{"formula": "NbRh3", "sg": "Pm-3m, cubic", "xc": "PBEsol", "cell parameter a [Å]": 3.8455, "lab value": "a = 3.865 Å (L1_2)"}